DFT-HSE06 gives the (110) surface plane of MgSc5Pt4 in No. 123 (9.4 Å film) (remark: doubtful) a density of electronic states g(E) within roughly 0.2 eV on either side of the Fermi level of 0.474 states/eV per atom.

DFT-PBEsol predicts that the (110) surface plane of CoPt5Ni4 in No. 123 (7.6 Å film) has a density of electronic states g(E) within roughly 0.2 eV on either side of the Fermi level of 1.494 states/eV per atom, a spin polarization P close to the Fermi level of -48.49 % and a maximum local spin moment of 2.033 μ_B.

r2SCAN+SOC predicts that the (110) surface plane of VMo8 in No. 139 (13.2 Å film) has a density of electronic states g(E) within roughly 0.2 eV on either side of the Fermi level of 0.670 states/eV per atom.

r2SCAN+rVV10 gives the (001) surface plane of NaCrF6 in No. 225 (12.2 Å film) (remark: doubtful: the run may have ended in a false, metastable or unconverged electronic or spin state) a density of electronic states g(E) within roughly 0.2 eV on either side of the Fermi level of 0.329 states/eV per atom.

vdW-DF-cx predicts that the (110) surface plane of full-Heusler ScAu2Al (4.6 Å film) (remark: doubtful) has a density of electronic states g(E) within roughly 0.2 eV on either side of the Fermi level of 0.582 states/eV per atom.

vdW-DF3-opt2 predicts that Ca2Rh2Zn in No. 15 has a density of electronic states g(E) within roughly 0.2 eV on either side of the Fermi level of 0.660 states/eV per atom.

DFT-PBEsol predicts that the (10-10) surface plane of Ca3NiIn3Ge2 in No. 189 (18.9 Å film) has a density of electronic states g(E) within roughly 0.2 eV on either side of the Fermi level of 0.465 states/eV per atom.

DFT (LDA) predicts that a (001)-oriented film of HfNb6Mo2 (about 9 Å thick (on the ordered crystal's own axes)) has a density of electronic states g(E) within roughly 0.2 eV on either side of the Fermi level of 1.030 states/eV per atom.

vdW-DF-C09 gives the (11-20) surface of Co2Ag2Cu in R3m (8.0 Å film) a density of electronic states g(E) within roughly 0.2 eV on either side of the Fermi level of 1.042 states/eV per atom and a maximum local spin moment of 1.859 μ_B.

DFT-HSE06 gives the (110) surface plane of Sc3CoIn2 in No. 123 (6.7 Å film) a density of electronic states g(E) within roughly 0.2 eV on either side of the Fermi level of 0.504 states/eV per atom, a spin polarization P close to the Fermi level of 14.57 % and a maximum local spin moment of 1.853 μ_B.

DFT (LDA) gives the (010) surface plane of WTi3O8 in No. 71 (9.8 Å film) a density of electronic states g(E) within roughly 0.2 eV on either side of the Fermi level of 0.499 states/eV per atom, a spin polarization P close to the Fermi level of 6.46 % and a maximum local spin moment of 0.549 μ_B.

DFT-r2SCAN gives a (100)-oriented film of CaVO3 (about 8 Å thick, with S for the outermost O) (remark: doubtful) a density of electronic states g(E) within roughly 0.2 eV on either side of the Fermi level of 0.173 states/eV per atom and a spin polarization P close to the Fermi level of 99.76 %.

DFT-r2SCAN gives the (11-20) surface of Mo2Ru3Ni in P-6m2 (6.8 Å film) a density of electronic states g(E) within roughly 0.2 eV on either side of the Fermi level of 0.912 states/eV per atom, a spin polarization P close to the Fermi level of -8.01 % and a maximum local spin moment of 0.721 μ_B.

BEEF-vdW predicts that the (110) surface plane of Pd4Cu5 in No. 139 (11.3 Å film) has a density of electronic states g(E) within roughly 0.2 eV on either side of the Fermi level of 0.550 states/eV per atom.

DFT-HSE06 gives the (101) surface plane of Ti4CoBi2 in No. 140 (6.5 Å film) a density of electronic states g(E) within roughly 0.2 eV on either side of the Fermi level of 0.576 states/eV per atom.

DFT-PBEsol predicts that the (110) surface of PdNiZnIn in F-43m (10.9 Å film) has a density of electronic states g(E) within roughly 0.2 eV on either side of the Fermi level of 0.502 states/eV per atom.

MS-PBEl predicts that FeNi2 in No. 189 has a density of electronic states g(E) within roughly 0.2 eV on either side of the Fermi level of 0.897 states/eV per atom, a spin polarization P close to the Fermi level of -65.87 % and a maximum local spin moment of 2.832 μ_B.

DFT-r2SCAN predicts that the (100) surface plane of TaPd8 in No. 139 (12.4 Å film) has a density of electronic states g(E) within roughly 0.2 eV on either side of the Fermi level of 0.791 states/eV per atom.

DFT (LDA) predicts that the (001) surface of Mn3Co2 in C2/c (11.7 Å film) (remark: doubtful) has a density of electronic states g(E) within roughly 0.2 eV on either side of the Fermi level of 1.403 states/eV per atom, a spin polarization P close to the Fermi level of -1.63 % and a maximum local spin moment of 3.189 μ_B.

DFT-HSE06 predicts that the (010) surface plane of InSn5 in No. 65 (7.2 Å film) (remark: doubtful) has a density of electronic states g(E) within roughly 0.2 eV on either side of the Fermi level of 0.570 states/eV per atom.

HSEsol gives the (100) surface plane of YAuBi2 in No. 129 (9.2 Å film) (remark: doubtful) a density of electronic states g(E) within roughly 0.2 eV on either side of the Fermi level of 0.403 states/eV per atom.

vdW-DF-cx predicts that the (11-20) surface plane of Zr4C3P in No. 166 (8.4 Å film) has a density of electronic states g(E) within roughly 0.2 eV on either side of the Fermi level of 0.307 states/eV per atom.

DFT-r2SCAN gives the (010) surface of TiCo2NiSi2 in P21/m (7.3 Å film) a density of electronic states g(E) within roughly 0.2 eV on either side of the Fermi level of 0.668 states/eV per atom.

DFT-HSE06 gives a (11-20) film of Zr3C (about 8 Å thick, with Ti for the outermost Zr) a density of electronic states g(E) within roughly 0.2 eV on either side of the Fermi level of 0.723 states/eV per atom.